DFT results

the reaction Ru(cyclo[CCHCHCHCHCH])(chd)* → Ru(chd)* + cyclo[CCHCHCHCHCH]* on Ru/Si-terminated CsCl-type RuSi(110) (chd: 1,3-cyclohexadiene) was studied in harmonic transition-state theory on rev-vdW-DF2 (remark: this method missed its lab check on barriers), where its log10 of the forward rate constant in s⁻¹ (200 °C) equals 3.9, its log10 of the forward rate constant in s⁻¹ (300 °C) equals 5.6, its log10 of the forward rate constant in s⁻¹ (400 °C) equals 6.7 and its log10 of the backward rate constant in s⁻¹ (300 °C, per site at unit coverages) equals 6.9.